Computed values

Crystal; Symmetry; Case; Functional; Remark; Result
wurtzite AlP; P6_3mc; Al_P^{×} defect, 36-atom cell, P-rich growth conditions; DFT (PBEsol); doubtful; defect formation energy 5.43 eV
yttrium scandium indium nitride (Y2Sc3InN6); Cm; N_i^{×} defect, 24-atom supercell, referenced to the pure elements; r2SCAN meta-GGA; doubtful: it includes the strain energy of another functional's geometry; defect formation energy 2.73 eV
Ga2AsBi; P-4m2; As_Bi^{×} defect, supercell size: 32 atoms; rev-vdW-DF2; -; calculated ε(lowest unoccupied) − ε(highest occupied) 0.000 eV
Bi2OS2; -; Sn_Bi defect (4-fold site) in a sheet, 1 out of 8; HSE03; doubtful: the k-mesh, or the interpolation on it, may be too coarse; "calculated largest energy gap near the Fermi level 0.275 eV; net spin magnetization integrated over the cell 0.500 μB; maximum atom-resolved spin moment 0.172 μB"